Computed values

Formula; Space group; Theory; Remark; Highest magnetic moment on any atom [μB]; Magnetization [T]; Ferromagnetic stabilization energy relative to the lowest competing magnetic order [meV per magnetic atom]
Al16CrSn7O32; Cm, monoclinic; DFT (r2SCAN); the magnetic order is undecided; 3.11; 0.06; 0.0